Computed values

formula; system; method; remark; result
the aqueous reaction H2O2 + Si(OH)(PH2)(SiH3)2 → H2O + Si(OH)(PH2)(SiH3)(OSiH3); undissociated molecules at 1 mol/L in pure water, no explicit solvent; PBE0-D3(BJ)/SMD//B3LYP-D4; checked against only a few measurements; Gibbs energy of reaction at 25 °C -497.8 kJ/mol
gaseous MoI; name: molybdenum monoiodide; PBE0-D3(BJ)//ωB97X-D3(BJ); "not checked against measurements; probably a little low, as the bonds to iodine come out too short"; "vertical electron affinity 1.21 eV; anion vertical detachment energy 1.47 eV"